1. SrMo6Se8 [R-3]: r2SCAN interband imaginary permittivity ε″ at 3 eV 12, interband imaginary permittivity ε″ at 5 eV 12
2. monoclinic Sn2GeS4 [Cm, no. 8]: r2SCAN+rVV10 mean Bader charge on tin atoms 1.07 e, mean Bader charge on germanium atoms 1.41 e, mean Bader charge on sulfur atoms -0.89 e
3. ThMgZn4 [P6/mmm]: r2SCAN real dielectric function ε1(633 nm) -3.9, imaginary permittivity ε″ at 633 nm 23
4. orthorhombic MoCr2Ga [Ama2, no. 40]: r2SCAN electric field gradient Vzz at Mo 9.78 ×10²¹ V/m², electric field gradient asymmetry η at the molybdenum nucleus 0.39, modulus of the molybdenum nuclear quadrupole coupling e²Qq/h 5.20 MHz, highest-frequency Mo NQR line 1.52 MHz, electric field gradient Vzz at Ga 2.06 ×10²¹ V/m², electric field gradient asymmetry η at the gallium nucleus 0.09
5. tetragonal TiAlSb [I4/mmm, no. 139]: r2SCAN real dielectric function ε1(633 nm) 6.1, imaginary permittivity ε″ at 633 nm 14
6. PaIBr3 [C2/m]: r2SCAN+rVV10 Pa-site μ_spin magnitude (incl. SOC) 0.88 μ_B
7. Ca7Ge2NbN9 [P21/m]: HSE06 theoretical lowest direct bandgap 3.39 eV, theoretical Eg (with SOC) 3.38 eV
8. hexagonal UFeGa [P-62m, no. 189]: r2SCAN shortest Fe–Ga bond length 2.58 Å, shortest U–Fe bond length 2.83 Å
9. cubic RhIrGaAl [F-43m, no. 216]: r2SCAN real dielectric function ε1(633 nm) 3.3, imaginary permittivity ε″ at 633 nm 14
10. Cs2AgU3Se8 [Cm]: r2SCAN+rVV10 electric field gradient Vzz at Ag 1.51 ×10²¹ V/m², electric field gradient asymmetry η at the silver nucleus 0.28
11. MgMn3Te4 [P-4m2]: r2SCAN+rVV10 electron effective mass in the ab plane 1.3 m0, electron effective mass along the c axis 12 m0
12. La2YSn2 [P4/mbm]: r2SCAN mean Bader charge on lanthanum atoms 1.24 e, mean Bader charge on yttrium atoms 0.96 e, mean Bader charge on tin atoms -1.72 e
13. Zr4CoN2 [Cmcm]: r2SCAN average atomic basin volume of zirconium from Bader analysis 14.3 Å³, average atomic basin volume of cobalt from Bader analysis 22.2 Å³, average atomic basin volume of nitrogen from Bader analysis 12.8 Å³
14. tetragonal LaPd2As2 [P4/nmm, no. 129]: r2SCAN bare intraband plasma frequency ħω_p 3.92 eV, minimum unscreened ħω_p over polarizations 2.83 eV, energy of the lowest-lying plasmon 13.39 eV, solar absorptivity of the opaque material 46 %, daylight transmittance of a 10 nm film 32 %, hyperbolic bandwidth 0.00 eV
15. orthorhombic Cu4In [Imma, no. 74]: r2SCAN Drude plasma frequency 7.44 eV, RMS Fermi velocity 9.78 ×10⁵ m/s, interconnect figure of merit ρλ 9.09 ×10⁻¹⁶ Ω m², plasma frequency along the direction where it is lowest 6.56 eV, largest intraband plasma frequency 8.05 eV, resistivity × MFP along the best axis 8.20 ×10⁻¹⁶ Ω m²
16. MgCoO3 [Pnma]: r2SCAN+U local magnetic moment on Co 0.95 μ_B
17. A15 Nb3Ga [Pm-3n, no. 223]: r2SCAN E_form -0.24 eV atom⁻¹
18. monoclinic Ca2MgPd2 [C2/c, no. 15]: r2SCAN modulus of the magnesium nuclear quadrupole coupling e²Qq/h 9.21 MHz, highest-frequency Mg NQR line 2.72 MHz, electric field gradient Vzz at Pd -11.1 ×10²¹ V/m², electric field gradient asymmetry η at the palladium nucleus 0.16, modulus of the palladium nuclear quadrupole coupling e²Qq/h 176 MHz, highest-frequency Pd NQR line 52.7 MHz
19. monoclinic silver orthophosphate (Ag3PO4) [C2/c, no. 15]: r2SCAN electric field gradient Vzz at P -0.32 ×10²¹ V/m², electric field gradient asymmetry η at the phosphorus nucleus 0.67
20. Sc4CuAl3 [P4/mmm]: r2SCAN interband imaginary permittivity ε″ at 3 eV 12, interband imaginary permittivity ε″ at 5 eV 8.2
21. tetragonal Sc2Rh5AlB2 [P4/mbm, no. 127]: r2SCAN mean Bader charge on scandium atoms 1.64 e, mean Bader charge on rhodium atoms -0.98 e, mean Bader charge on aluminum atoms 1.83 e, mean Bader charge on boron atoms -0.11 e
22. tetragonal Mg3Au4Al [P4/mmm, no. 123]: r2SCAN electric field gradient Vzz at Al 0.46 ×10²¹ V/m², electric field gradient asymmetry η at the aluminum nucleus 0.00, modulus of the aluminum nuclear quadrupole coupling e²Qq/h 1.64 MHz, highest-frequency Al NQR line 0.491 MHz
23. hexagonal Sc4BiP3 [P63/mmc, no. 194]: r2SCAN interband imaginary permittivity ε″ at 0.5 eV 16, interband imaginary permittivity ε″ at 0.75 eV 27, interband imaginary permittivity ε″ at 1 eV 22, interband imaginary permittivity ε″ at 1.25 eV 11, interband imaginary permittivity ε″ at 1.5 eV 7.4, interband imaginary permittivity ε″ at 2 eV 14
24. orthorhombic Mg6Zn2Ga [Immm, no. 71]: r2SCAN L* (CIELAB colour) 93, a* (CIELAB colour) 0.00, colour coordinate b* 0.00, CIE 1976 a,b chroma 0.00